| crystal | symmetry | system | method | remark | result |
|---|---|---|---|---|---|
| reaction Ir(MeCp)(chd)* + H* → Ir(chd)* + MeCpH* on Ir(211) | - | MeCpH: 1-methylcyclopentadiene, chd: 1,3-cyclohexadiene | harmonic transition-state theory on RPBE//rev-vdW-DF2 | the saddle is only one stage's, and another may be higher; DFT didn't follow the whole path | base-10 logarithm of the per-site forward rate constant in s⁻¹ at 200 °C and unit coverages -14.1; base-10 logarithm of the per-site forward rate constant in s⁻¹ at 300 °C and unit coverages -9.4; base-10 logarithm of the per-site forward rate constant in s⁻¹ at 400 °C and unit coverages -6.1; common logarithm of the rate constant of the back reaction in s⁻¹ per site, at 300 °C and unit coverages -20.0 |
| Al_4/W2N(001), tetragonal β-Mo2N prototype, unterminated | - | putative global minimum, unreacted with the surface | RPBE | the same calculation in r2SCAN+rVV10 missed its lab check; the surface is metastable, as it has a lower form | cluster binding energy per atom vs. separated adatoms on the surface (positive = bound) 0.05 eV; E_(N−1) + E1 − EN (adsorbed clusters and isolated adatom) 0.07 eV; energy per atom above the bulk-metal reference -0.52 eV; per-atom atomisation energy of the adsorbed cluster into gas-phase atoms, leaving the clean slab 3.68 eV; splitting energy into 2-atom + 2-atom adsorbed clusters 0.55 eV |
| hexagonal Ti2PbC | P6_3/mmc, hexagonal | r2SCAN-optimized geometry | LAK + Boltzmann transport with a constant mean free path | the same calculation in r2SCAN missed its lab check; so anisotropic that a polycrystal's value can lie far from the mean | Hall carrier density at 295 K from the absolute value of the average Hall coefficient 2.69 ×10²² cm⁻³; Hall mobility per nanometre of carrier mean free path (T = 295 K) 1.86 cm²/Vs |
| nickel interstitial in hydrogenated SiCN glass, 39 at.% hydrogen | - | defect charge -1, energetically preferred site of each cell, arithmetic mean over cells | r²SCAN | the glass is a bond-switching model | net Bader charge of Ni 0.11 e; total magnetic moment 1 Bohr magnetons |
| a-Si3N4 slab terminated by NH2 (4.3 nm⁻²) and NH (4.3 nm⁻²) | - | HfCl4 adsorbed on a full inhibitor layer of acetylacetone (enol) (bound by Hacac + NH2* → C5H7O2* + NH3; 3.4 per nm²), surface cell area 1.16 nm² | transition-state theory on rev-vdW-DF2//r²SCAN+rVV10 | not checked against measurements; one patch of a glass that a learned potential made; the slab has a lower form; with estimated vibrations | activation energy for molecular desorption from the Arrhenius equation at 250 °C 1.29 eV; log10 of the first-order rate constant for molecular desorption in s⁻¹ at 150 °C 3.4; log10 of the first-order rate constant for molecular desorption in s⁻¹ at 250 °C 6.3; log10 of the first-order rate constant for molecular desorption in s⁻¹ at 350 °C 8.3 |
| aqueous GeH(GeH3)F–H + H2O reaction (Ge–H cleavage, germanium cluster model) | - | extra explicit H2O: 3, medium: pure water, mechanism: associative | ωB97M-V/SMD//B3LYP-D4 | this method missed its lab check; ωB97M-V's barriers for Ge and SiGe are far above those from measured etch rates | ΔE‡_elec(gas) contribution to ΔG‡ (25 °C) 140.9 kJ mol⁻¹; ΔΔG‡_solv (continuum model, 25 °C) -39.8 kJ mol⁻¹; zero-point vibrational energy (ZPVE) contribution to the Gibbs energy of activation at 25 °C -5.8 kJ mol⁻¹; thermal contribution to the activation enthalpy (excluding zero-point energy) at 25 °C -2.4 kJ mol⁻¹; entropy term (-TΔS) of the free energy barrier at 25 °C 49.3 kJ mol⁻¹ |
| 3C-carborundum | - | interstitial P (P_{i}) diffusion, path: the lowest for long-range travel, charge +1 | PBEsol | a change of spin could lower the barrier; a rival form or path lies close; not checked against measurements | migration volume ΔVm = ∂Em/∂P -5.6 Å3; biaxial strain sensitivity of the activation energy for migration, (001) plane, tension positive, signed minimum over orientations 40 meV/%; rate of change of the diffusion barrier with equibiaxial tensile strain in the (001) plane, highest value over orientations 153 meV/%; lower limit over orientations of the slope of hopping barrier versus tensile strain, uniaxial loading along [110] -25 meV/%; maximum strain derivative of the migration barrier over orientations, uniaxial stress along [110] (tensile strain positive) 138 meV/% |
| w-aluminium nitride | - | Mn interstitial defect | r²SCAN with HSE06 band edges | a lower state may be missing; less sure for a partly filled d or f shell; a charge may not be stable; an unsure finite-size correction; the host's gap may be too narrow | (4+/3+) level relative to the valence band maximum 0.30 eV; (4+/3+) level's depth below the conduction band minimum 5.30 eV |
| gas-phase ion-pair formation e⁻ + Mg(NH2)(NEtMe) → Mg(NH2)⁻ + NEtMe⁺ (rearranged) + e⁻ | - | - | PBE0-D3(BJ)//ωB97X-D3(BJ) | not checked against measurements | thermochemical threshold Eth(0 K) 7.04 eV |
| O at the coincidence-site interface formed by joining Rh(111) to Ti(0001) | - | interfacial solute density of one atom per 1.00 nm², 16:13 surface cells in coincidence at 13.9°, titanium layer strained by 1.6% and 1.6% | PBEsol | the same calculation in r2SCAN missed its lab check; an idealized interface, with no sites tried inside the Ti; a lower structure may exist; the conductor would break within itself first | change in Griffith work of interfacial separation per solute atom (Rice-Wang, negative if embrittling), solute on the rhodium fracture surface 2.27 eV |
| silicon-doped monoclinic ZrO2, S.G. P21/c, 6.25% cation-site doping, 1.56% of O sites vacant and uncompensated | - | no applied stress, one SQS realization with cell contents Zr30Si2O63 | HSE06 on r²SCAN+rVV10 geometries | not checked against measurements | highest occupied state relative to that of the ferroelectric Pca2_1 phase (anion alignment) -1.37 eV; CBO with respect to the polar Pca21 phase, aligned at the anions -0.09 eV |
| wurtzite GaN | P63mc | interstitial P | HSE06 | a lower state may be missing; the guest may have taken a host atom's site; this method missed its lab check | upper limit of the stable charge-state range 5 e |
| InGaZnO4 (amorphous) | - | Zn atom (bonded to 5 O; to 4 O without the defect; 3.09 Å from the defect) at interstitial H (charge -1; as a hydroxyl; nearest metals Ga at 2.5 Å, Ga at 2.5 Å, Ga at 2.8 Å, Ga at 2.9 Å and In at 3.0 Å) | r²SCAN | not checked against measurements; a learned potential made the glass; metals trap two of the electrons, and in HSE06 such forms are almost never as stable as charge +1; includes a lasting rearrangement of the glass; without the cell's charged background, about 0.2 eV higher per unit of positive charge; with the core hole its sign may differ | initial-state Zn 1s core-level binding energy shift relative to the Zn average in the defect-free film -0.27 eV; initial-state Zn 1s core-level shift (CLS) from the same atom's binding energy in the pristine structure -0.17 eV |
| transition state of the gas-phase ligand exchange Ti(N(CH3)2)4 + Si2H6 → TiH(N(CH3)2)3 + CH3N(CH3)SiH2SiH3 | - | reaction path with 2S+1 = 1 | ωB97X-D3(BJ) | - | absolute value of the imaginary frequency 81 1/cm; additional inter-reactant Ti–Si bond distance 2.94 Å; Mayer bond order for the additional inter-reactant Ti-Si bond 0.16; q_Hirshfeld (first reactant fragment) 0.20 e |
| TiN | Fm-3m | in compression along [100], other stresses relaxed | r²SCAN | - | tensile modulus at low strain 585 GPa |
| Ti_Mo–H_ad complex in free-standing monolayer 2H-MoTe2 | - | - | dielectric-dependent range-separated hybrid r²SCAN | - | stable charge state at midgap Fermi level -1 e; largest stable q (signed) 1 e; most negative stable charge state -1 e |